formula, space group, functional, remark, formation energy per atom [eV per atom]
Gd2Cu2GeSn, P-6m2, r2SCAN meta-GGA, -, -0.63
lead niobium gallium antimonide (PbNb2GaSb2), P-4m2, rev-vdW-DF2, -, -0.01
potassium niobium selenide (K3NbSe4), I-43m, DFT-LDA, doubtful: it includes the strain energy of another functional's geometry, -1.07
GaSiCN, P3m1, DFT (PBEsol), -, -0.47
W2NbVTe8, Imm2, DFT-LDA, doubtful: it includes the strain energy of another functional's geometry, -0.15
ZrTiGe, I4/mmm, optB88-vdW, -, -0.72
barium lutetium iron oxide (Ba2LuFeO6), Fm-3m, AM05, not the ground state; doubtful: it includes the strain energy of another functional's geometry, -2.67
delafossite ScCuO2, R-3m, vdW-DF-cx, -, -2.60